DFT results

The P_{In}-P_{In} complex in indium(III) phosphide (InP) (charge 0, C1 symmetry, local vibrational mode: the 7th highest of 15 found about its light atoms, mostly of atoms other than the defect's P and P, in a phonon gap) was studied in DFT-r2SCAN (remark: further local modes may be missing), where its modal kinetic energy fraction (one P at 2.27 Å from the defect P) equals 0.43, its modal kinetic energy fraction (one P at 2.28 Å from the defect P) equals 0.15, its kinetic-energy fraction of the mode carried by the higher-contributing of 2 P atoms 2.29 Å from the defect's P equals 0.08 and its kinetic energy distribution (KED) fraction of the mode for P at 2.29 Å from the defect P (lower-share atom of 2) equals 0.07.
Ag on Zn's site next to Al on Zn's site in wurtzite ZnO [P63mc] (charge 0, C1 symmetry, local vibrational mode: the 7th highest of 8, in a phonon gap) was studied in DFT-r2SCAN, where its kinetic energy distribution (KED) fraction for the Al atom in the defect equals 0.30, its normalized kinetic energy distribution (KED) weight in the mode for a neighboring O atom 1.80 Å away from the defect's Al equals 0.14, its KE(O)/KE(mode) for O at 1.79 Å from defect Al (higher ratio of 2 such atoms) equals 0.10, its mode KE fraction on one nearby Zn equals 0.07, its mode kinetic energy fraction on O at 1.79 Å from the defect Al atom (lower value of 2 such neighbors) equals 0.06 and its normalized kinetic energy distribution (KED) weight in the mode for a neighboring O atom 1.75 Å away from the defect's Al equals 0.03.
The As_{N}-B_{Ga} complex in gallium(III) nitride (GaN) (charge +4, C1 symmetry, local vibrational mode: the 5th highest of 5 found about its light atoms, in a phonon gap) was studied in DFT-r2SCAN (remark: further local modes may be missing), where its normalized kinetic energy distribution (KED) weight in the mode for a neighboring N atom 1.47 Å away from the defect's B equals 0.28, its normalized kinetic energy distribution (KED) weight in the mode for a neighboring N atom 1.44 Å away from the defect's B equals 0.24, its kinetic energy distribution (KED) fraction for the B atom in the defect equals 0.19 and its normalized kinetic energy distribution (KED) weight in the mode for a neighboring As atom 1.95 Å away from the defect's B equals 0.02.
Within DFT-r2SCAN, a C_{i} center in 3C-silicon carbide [F-43m, #216] (3C polytype, charge +1, D2 but nearly D2d symmetry, local vibrational mode: the only one, mainly a stretch of C-C) is found to have a kinetic energy distribution (KED) fraction for the C atom in the defect of 0.50, a modal kinetic energy fraction (one C at 1.31 Å from the defect C) of 0.50 and an angular deviation from ⟨100⟩ of the motion of the carbon atom in the defect of 1 degrees.
Within DFT-r2SCAN, the Li_{Zn}-N_{Se} complex in zinc(II) selenide (ZnSe) (charge -1, C3v symmetry, local vibrational mode: the 2nd highest of 3, shared by the defect's N and Li, 2-fold degenerate) (remark: the cell may be too small) is found to have a kinetic energy distribution (KED) fraction for the Li atom in the defect of 0.49, a kinetic energy distribution (KED) fraction for the N atom in the defect of 0.40, a maximum kinetic energy distribution (KED) fraction among the 3 zinc atoms 1.98 Å from the defect's nitrogen of 0.02, a 2nd highest kinetic energy distribution (KED) fraction among the 3 zinc atoms 1.98 Å from the defect's nitrogen of 0.02 and a kinetic energy fraction of the mode localised on the 3rd largest contributor of the 3 Zn neighbours at 1.98 Å from the defect N of 0.02.
The N_{O}-Y_{Hf} complex in HZO (HfZrO4) [Pc, #7] (polar orthorhombic phase, Hf and Zr in alternate (001) planes, charge +3, at a 3-fold site of O, C1 symmetry, local vibrational mode: the 2nd highest of 2, mainly a stretch of O-N) was studied in DFT-r2SCAN, where its kinetic energy distribution (KED) fraction for the N atom in the defect equals 0.62, its normalized kinetic energy distribution (KED) weight in the mode for a neighboring O atom 1.36 Å away from the defect's N equals 0.28 and its normalized kinetic energy distribution (KED) weight in the mode for a neighboring O atom 1.34 Å away from the defect's N equals 0.07.
The Al_{C}-C_{i} complex in carbon (C) [Fd-3m, #227] (charge -2, Cs symmetry, local vibrational mode: the 2nd highest of 5 found about its light atoms) was studied in DFT-r2SCAN (remark: the defect has a further local mode, which wasn't calculated), where its kinetic energy distribution (KED) fraction for the C atom in the defect equals 0.53, its modal kinetic energy fraction (one C at 1.39 Å from the defect C) equals 0.26, its modal kinetic energy fraction (one C at 1.38 Å from the defect C) equals 0.17 and its angular deviation from ⟨111⟩ of the motion of the carbon atom in the defect equals 13 degrees.
The O_{F}-Y_{Ca} complex in cubic calcium fluoride (charge 0, C3v symmetry, local vibrational mode: the 2nd highest of 2, 2-fold degenerate) was studied in DFT-r2SCAN (remark: may lie within the host's longitudinal optical band), where its mode kinetic energy fraction on F at 2.85 Å from the defect O atom (lower value of 2 such neighbors) equals 0.02, its squared amplitude of the normalized mass-weighted eigenvector on a Ca atom 2.30 Å from the defect O equals 0.02 and its fraction of the mode's kinetic energy on an F atom 2.75 Å from the defect's O (3rd largest fraction among 3 such atoms) equals 0.02.
The Ge_{Y}-Si_{Y} complex in cubic yttria (charge -2, C1 symmetry, local vibrational mode: the 3rd highest of 3, mainly a stretch of O-Si) was studied in DFT-r2SCAN, where its normalized kinetic energy distribution (KED) weight in the mode for a neighboring O atom 1.70 Å away from the defect's Si equals 0.46, its kinetic energy distribution (KED) fraction for the Si atom in the defect equals 0.20, its normalized kinetic energy distribution (KED) weight in the mode for a neighboring O atom 1.65 Å away from the defect's Si equals 0.11 and its normalized kinetic energy distribution (KED) weight in the mode for a neighboring O atom 1.69 Å away from the defect's Si equals 0.10.
Within DFT-r2SCAN, Al on Si's site next to P on Si's site in ZrSiO4 [I41/amd] (charge 0, Cs symmetry, local vibrational mode: the only one) (remark: may lie within the host's longitudinal optical band) is found to have a kinetic energy distribution (KED) fraction for the P atom in the defect of 0.30, a proportion of the vibrational mode's kinetic energy carried by an O neighbour 1.54 Å away from the P of the defect (greatest share of 4 such neighbours) of 0.12, a proportion of the vibrational mode's kinetic energy carried by an O neighbour 1.54 Å away from the P of the defect (2nd greatest share of 4 such neighbours) of 0.12, a fraction of the mode's kinetic energy on an O atom 1.54 Å from the defect's P (3rd largest fraction among 4 such atoms) of 0.11, a 4th largest fractional contribution to the kinetic energy of the mode among the 4 oxygen atoms 1.54 Å from the defect's phosphorus atom of 0.09 and a tilt of the defect P atom's oscillation direction away from the c-axis of 1 degrees.
B on Mg's site next to B on Mg's site in MgO [Fm-3m] (charge +2, Ci symmetry, local vibrational mode: the 2nd highest of 8, shared by the defect's B and B) was studied in DFT-r2SCAN, where its E_kin(atom)/E_kin(mode) for the other of the two B atoms in the defect equals 0.43, its fractional contribution of one of the defect's two boron atoms to the kinetic energy of the mode equals 0.31, its KE(O)/KE(mode) for O at 1.38 Å from defect B (higher ratio of 2 such atoms) equals 0.11, its mode kinetic energy fraction on O at 1.38 Å from the defect B atom (lower value of 2 such neighbors) equals 0.08 and its angle of the mode eigenvector to a ⟨111⟩ axis at the second of the defect's two boron atoms equals 22 degrees.
The B_{Al}-Si_{Al} complex in aluminum nitride (AlN) (charge +1, C1 symmetry, local vibrational mode: the 3rd highest of 4, mostly of atoms other than the defect's B and Si, in a phonon gap) was studied in DFT-r2SCAN, where its normalized kinetic energy distribution (KED) weight in the mode for a neighboring N atom 1.55 Å away from the defect's B equals 0.28, its KE(N)/KE(mode) for N at 1.56 Å from defect B (higher ratio of 2 such atoms) equals 0.10, its mode KE fraction on one nearby N equals 0.07, its normalized kinetic energy distribution (KED) weight in the mode for a neighboring N atom 1.79 Å away from the defect's Si equals 0.06, its mode kinetic energy fraction on N at 1.56 Å from the defect B atom (lower value of 2 such neighbors) equals 0.03 and its normalized kinetic energy distribution (KED) weight in the mode for a neighboring N atom 1.72 Å away from the defect's Si equals 0.02.
Within DFT-r2SCAN, the C_{S}-N_{S} complex in 2H-molybdenum disulphide (2H polytype, at the measured lattice, charge -1, C3v symmetry, local vibrational mode: the 4th highest of 4, mostly of atoms other than the defect's N and C, in a phonon gap) is found to have a maximum kinetic energy distribution (KED) fraction among the 3 molybdenum atoms 2.02 Å from the defect's carbon of 0.21, a 2nd highest kinetic energy distribution (KED) fraction among the 3 molybdenum atoms 2.02 Å from the defect's carbon of 0.20, a kinetic energy fraction of the mode localised on the 3rd largest contributor of the 3 Mo neighbours at 2.02 Å from the defect C of 0.17 and a kinetic energy distribution (KED) fraction for the C atom in the defect of 0.03.
Within DFT-r2SCAN, Si on La's site next to Sr on La's site in hexagonal La2O3 [P-3m1] (charge -2, C1 symmetry, local vibrational mode: the highest of 2, mainly a stretch of O-Si) (remark: the structure may be metastable in r2SCAN) is found to have a normalized kinetic energy distribution (KED) weight in the mode for a neighboring O atom 1.71 Å away from the defect's Si of 0.59, a kinetic energy distribution (KED) fraction for the Si atom in the defect of 0.34 and a tilt of the defect Si atom's oscillation direction away from the c-axis of 53 degrees.
Within DFT-r2SCAN, C on B's site next to N on B's site in h-BN [P63/mmc] (at the measured lattice, charge -1, C1 symmetry, local vibrational mode: the only one, mainly a stretch of N-C) (remark: the structure may be metastable in r2SCAN; may lie within the host's longitudinal optical band) is found to have a kinetic energy distribution (KED) fraction for the C atom in the defect of 0.50, a normalized kinetic energy distribution (KED) weight in the mode for a neighboring N atom 1.28 Å away from the defect's C of 0.33, a normalized kinetic energy distribution (KED) weight in the mode for a neighboring N atom 1.42 Å away from the defect's C of 0.03 and a tilt of the defect C atom's oscillation direction away from the c-axis of 78 degrees.